Computed values

According to r2SCAN, Ta4NiPt (P4/mcc) has a resistivity × MFP, worst axis of 20.5 ×10⁻¹⁶ Ω m².
At the r2SCAN level, La3Pt8Ge (R3m) shows a resistivity × MFP, worst axis of 24.4 ×10⁻¹⁶ Ω m².